Calculated properties

Formula, Space group, Theory, Total magnetic moment per atom [μB/atom]
GaHf2O4, P1, r2SCAN meta-GGA, 0.00
V2MoO5, C2/c, r2SCAN+U, 0.75
Cs9Au7Sn2, P-42m, r2SCAN meta-GGA, 0.00
Ta₅MoC₄, "P4mm, No. 99", r2SCAN meta-GGA, 0.00